Computed values

When a Zn atom (bonded to 3 O at 1.84 to 1.90 Å) in low-density amorphous InGaZnO4 (5.24 g/cm³) (defect-free, melt-quenched sample 4) is calculated with HSE06 on r2SCAN geometries (remark: such values missed their lab check; a learned potential made the glass), the quadrupole coupling C_Q of ⁶⁷Zn is 55.7 MHz.